DFT results

Within a mean-field microkinetic model on optB88-vdW//rev-vdW-DF2 (worse than guessing on published processes), thermal ALD of TiSi2 on Si-terminated C54-TiSi2(111) from TiCpCl3, then SiH2I2 (doses: 10 Pa for 2 s then 100 Pa for 10 s, with 5 s purges) (remark: this model missed its lab check; the model has no sink for the precursor's carbon, so any that stays limits growth; saturation is unsure, as dense layers rebuild the surface; no growth of TiSi2, with solid SiC favoured; that may be false, as this functional puts deposition too far uphill) is found to have a net growth per cycle of silicon at a deposition temperature of 100 °C of 0.00 atoms/nm², a net growth per cycle of titanium at a deposition temperature of 100 °C of 0.00 atoms/nm², a net growth per cycle of silicon at a deposition temperature of 200 °C of 0.00 atoms/nm², a net growth per cycle of titanium at a deposition temperature of 200 °C of 0.00 atoms/nm², a net growth per cycle of silicon at a deposition temperature of 300 °C of 0.00 atoms/nm² and a net growth per cycle of titanium at a deposition temperature of 300 °C of 0.00 atoms/nm². thermal ALD of WSi2 on Si-terminated tetragonal WSi2(112) from W(CO)6, then SiCl4, then H2 (doses: 10 Pa for 2 s then 100 Pa for 10 s then 100 Pa for 10 s, with 5 s purges) was studied in a mean-field microkinetic model on optB88-vdW//rev-vdW-DF2 (worse than guessing on published processes) (remark: this model missed its lab check; growth from the precursor alone may be false; the model has no sink for the precursor's carbon, so any that stays limits growth; unlimited, CVD-like growth from an endless supply of gas, off the film's composition), where its net growth per cycle of silicon at a deposition temperature of 400 °C equals 0.025 atoms/nm² and its net growth per cycle of tungsten at a deposition temperature of 400 °C equals 31 atoms/nm². the thermal ALD process for TaSi2 with TaCl5 as the first precursor and SiH2Cl2 as the second reactant on Si-terminated TaSi2(10-12) (doses: 10 Pa for 2 s then 100 Pa for 10 s, with 5 s purges) was studied in a mean-field microkinetic model on RPBE//rev-vdW-DF2 (worse than guessing on published processes) (remark: this model missed its lab check; some by-products' volatility is assumed; saturation is unsure, as dense layers rebuild the surface; no growth of TaSi2; that may be false, as this functional puts deposition too far uphill), where its net growth per cycle of silicon at a deposition temperature of 200 °C equals 0.00 atoms/nm², its net growth per cycle of tantalum at a deposition temperature of 200 °C equals 0.00 atoms/nm², its net growth per cycle of silicon at a deposition temperature of 300 °C equals 0.00 atoms/nm², its net growth per cycle of tantalum at a deposition temperature of 300 °C equals 0.00 atoms/nm², its net growth per cycle of silicon at a deposition temperature of 400 °C equals 0.015 atoms/nm² and its net growth per cycle of tantalum at a deposition temperature of 400 °C equals 0.0076 atoms/nm².